Crystal & Space group & Case & Method & Remark & Result \\
\hline
Ba$_4$IrPd & C2/c & - & r²SCAN+rVV10 & - & ρλ product along the least favorable axis 94.6 ×10⁻¹⁶ Ω m² \\
GaP(100)/InGaP$_2$(001) [zincblende (100)] heterointerface, fit 3 & - & - & r²SCAN+rVV10 with dielectric-dependent hybrid r²SCAN band edges & not checked against measurements & VBO (GaP − InGaP$_2$) -0.14 eV \\
Zr$_3$MnFe$_8$ & R3m & - & r²SCAN + spin-orbit coupling & - & magnetocrystalline anisotropy constant -0.11 MJ/m³ \\
ClI$_2$U & No. 63 & - & r²SCAN+rVV10 shifted to the HSE06 gap & - & direct absorption coefficient at 589 nm 11 per μm \\
IrIn$_6$Ge$_2$ & P$\bar{6}$2m & 193Ir nuclear gamma resonance (NGR) spectrum & r2SCAN meta-GGA & - & quadrupole splitting ΔE$_Q$ of Ir 1.21 mm/s; main component V$_{zz}$ of the EFG tensor at Ir 7.84 ×10²¹ V/m²; η$_Q$(Ir) 0.00 \\
potassium terephthalate & P2$_1$/c & electrons in the conduction band & r²SCAN + spin-orbit coupling & The electrons are so heavy that they may hop rather than move in bands, which the calculation assumes & max. power factor/τ (T = 300 K) 4.0 ×10¹⁰ W/(m K² s) \\
V3Mn & R-3m & - & r²SCAN + spin-orbit coupling & - & μ$_{orb}$ of Mn (spins ∥ c) 0.009 Bohr magnetons; orbital moment μ$_L$ of Mn for spins parallel to the a axis 0.007 Bohr magnetons \\
Cs1 O12 Se2 Ta3 & P$\bar{3}$m1 & Cl$_\text{O}$, atomic position 6i: 0.49, 0.51, 0.82 & r²SCAN with HSE06 band edges & - & (+1/0) charge transition level above the VBM 3.18 eV; (+1/0) charge transition level below the CBM 0.97 eV; (0/−1) charge transition level above the VBM 3.23 eV; (0/−1) charge transition level below the CBM 0.92 eV \\
Sc$_4$FeRh$_3$ & I4/mmm & - & r2SCAN meta-GGA & - & mean Bader charge on scandium atoms 1.53 e; mean Bader charge on iron atoms -0.93 e; mean Bader charge on rhodium atoms -1.72 e \\
Ba$_3$TiNb$_2$O$_9$ & P$\bar{3}$m1 & - & r²SCAN+U & - & root-mean-square displacement of Ba along one axis at 298 K 0.073 Å; root-mean-square displacement of Ti along one axis at 298 K 0.059 Å; root-mean-square displacement of Nb along one axis at 298 K 0.052 Å; root-mean-square displacement of O along one axis at 298 K 0.075 Å \\
AuSc6O12 & R-3 & - & HSE06 hybrid DFT & - & calculated VBM–CBM gap 0.1 eV \\
Na$_2$CeMnCl$_8$ & P2/m & - & r²SCAN + spin-orbit coupling & - & magnetocrystalline anisotropy constant 0.11 MJ/m³; E$_{MCA}$ 0.21 meV per magnetic atom \\
Rb$_2$Np$_3$IrO$_{12}$ & P1 & - & r²SCAN+U & - & main component V$_{zz}$ of the EFG tensor at Ir -22.6 ×10²¹ V/m²; η$_Q$(Ir) 0.44; Ir quadrupolar coupling constant C$_Q$ (absolute value) 446 MHz; highest Ir NQR frequency 230 MHz \\
Ta6Rh5Ir & Immm & 193Ir Mössbauer spectrum & r2SCAN meta-GGA & - & quadrupole splitting ΔE$_Q$ of Ir -0.29 mm/s \\
trimanganese carbide & Cmcm & - & r²SCAN + spin-orbit coupling & - & magnetocrystalline anisotropy constant 0.089 MJ/m³; E$_{MCA}$ 0.0079 meV per magnetic atom; anisotropy field 0.36 T; magnetic hardness parameter κ 0.54; BH_max limit 77 kJ/m³ \\
Pu$_2$N$_2$Se & P$\bar{3}$m1 & - & r2SCAN meta-GGA & - & crystal binding energy relative to isolated atoms 5.42 eV atom⁻¹; mass per unit volume 11.09 g/cc \\
ScAg$_3$Au & Cm & 197Au nuclear gamma resonance (NGR) spectrum & r2SCAN meta-GGA & - & quadrupole splitting ΔE$_Q$ of Au -1.04 mm/s; main component V$_{zz}$ of the EFG tensor at Au -9.73 ×10²¹ V/m²; η$_Q$(Au) 0.13 \\
vanadium(IV) sulfate & C2/m & at a temperature of 300 K & r²SCAN+U+rVV10 & - & κ$_L$ 3.7 W/mK; isotopically pure lattice thermal conductivity 3.7 W/mK; κ$_{ph}$ with boundary scattering for 100 nm grains 3.2 W/mK; thermal diffusivity due to phonons 1.7 mm²/s; C$_v$-weighted anharmonic phonon linewidth as % of frequency 2.4 \\
Ba$_2$Ti$_4$O$_9$F$_2$ & C2/m & F-on-O antisite (F$_\text{O}$), most favourable growth environment for this defect, position 4i, (x, y, z) = (0.12, 0, 0.35) & r²SCAN with HSE06 band edges & further charges may be stable & ΔE$_f$(q = 0) with the Fermi energy at the VBM 0.15 eV \\
Ir(111) on TiSi-ended Ti5Si3(0001) (Mn5Si3 structure) & - & - & r²SCAN+rVV10 & this method failed its lab check & wetting angle θ 38 ° \\
TiTa2Mn3 & P4/mmm & - & r2SCAN meta-GGA & - & T$_{Curie}$ 166 K \\
Y$_3$RhAu$_2$Zn$_3$ & P$\bar{6}$2m & 197Au nuclear gamma resonance (NGR) spectrum & r2SCAN meta-GGA & - & quadrupole splitting ΔE$_Q$ of Au 1.16 mm/s; main component V$_{zz}$ of the EFG tensor at Au 10.9 ×10²¹ V/m²; η$_Q$(Au) 0.00 \\
BaGaF$_5$ & P2$_1$2$_1$2$_1$ & O-on-F substitution (O$_\text{F}$), crystallographic site 4a located at 0.02, 0.86, 0.0 & r²SCAN with HSE06 band edges & - & (+3/+2) charge transition level above the VBM 0.13 eV; (+2/+1) charge transition level above the VBM 1.04 eV \\
V$_2$C/InGaP$_2$(001) contact & - & - & r2SCAN meta-GGA & - & interfacial energy σ 1.23 J/m^2 \\
MnCu4Zn3 & R-3m & - & r²SCAN + spin-orbit coupling & - & magnetocrystalline anisotropy constant -0.20 MJ/m³; E$_{MCA}$ -0.13 meV per magnetic atom \\
antifluorite magnesium plumbide & - & electrons in the conduction band & HSE06 + spin-orbit coupling & - & absolute Seebeck coefficient S(T = 600 K) at doping level N = 1e+18 cm⁻³ -66 uV/K; absolute Seebeck coefficient S(T = 600 K) at doping level N = 1e+19 cm⁻³ -69 uV/K; absolute Seebeck coefficient S(T = 600 K) at doping level N = 1e+20 cm⁻³ -87 uV/K; absolute Seebeck coefficient S(T = 600 K) at doping level N = 1e+21 cm⁻³ -77 uV/K \\
2H-LaBr2 & P63/mmc & - & r²SCAN+rVV10 shifted to the HSE06 gap & - & direct absorption coefficient at 589 nm 11 per μm \\
strontium metavanadate & C2/m & Mo-on-vanadium substitution (Mo$_\text{V}$), under the most favorable growth conditions for the defect & r²SCAN with HSE06 band edges & The perfect crystal gains by a distortion that a defect or a carrier set off in another calculation, so it is probably unstable at 0 K, and these numbers are for the undistorted form & formation energy for E$_F$ in the middle of the band gap -0.54 eV \\
MnPt$_5$Au$_2$ & I4/mmm & - & r²SCAN + spin-orbit coupling & - & μ$_{orb}$ of Mn (spins ∥ c) 0.029 Bohr magnetons; μ$_{orb}$ of Au (spins ∥ c) 0.007 Bohr magnetons; orbital moment μ$_L$ of Mn for spins parallel to the a axis 0.031 Bohr magnetons; orbital moment μ$_L$ of Au for spins parallel to the a axis 0.009 Bohr magnetons \\
Fe2Rh4ZnAl & P4/mmm & - & r²SCAN + spin-orbit coupling & - & magnetocrystalline anisotropy constant -0.058 MJ/m³; E$_{MCA}$ -0.019 meV per magnetic atom \\
CaTiN2 & Pmmn & neutral Ti vacancy, Ti-rich & r2SCAN meta-GGA & - & formation energy before relaxation 11.75 eV \\
6H-perovskite Ba$_3$ZnOs$_2$O$_9$ & - & - & r2SCAN meta-GGA & - & main component V$_{zz}$ of the EFG tensor at Os 2.48 ×10²¹ V/m²; η$_Q$(Os) 0.03 \\